Computed values

CaBi2 [I41/amd] / r2SCAN+rVV10 / bulk modulus K 43 GPa
Sr$_{3}$CoPtO$_{6}$ [C2/c, #15] / r2SCAN+U / m$_{h}$ at 33° to the (100) plane normal 1.1 m₀ / effective mass of holes in the b direction 3.9 m₀ / effective hole mass along a direction tilted 33° from the c axis 4.5 m₀
Pt$_{5}$Zn$_{4}$Al [P4/mmm, #123] / r²SCAN / first-neighbor distance r(Pt–Al) 2.62 Å / first-neighbor distance r(Pt–Zn) 2.65 Å
ScWMoO6 [P-31c] / r2SCAN+U shifted to the HSE06 gap / calculated absorption onset energy minus bandgap 0.11 eV / direct absorption onset at α = 10 μm⁻¹ 2.47 eV / direct absorption coefficient at 589 nm 0.00 per μm / η$_{max}$ of an ideal 0.5 μm thick solar cell (direct transitions only) 16.7 %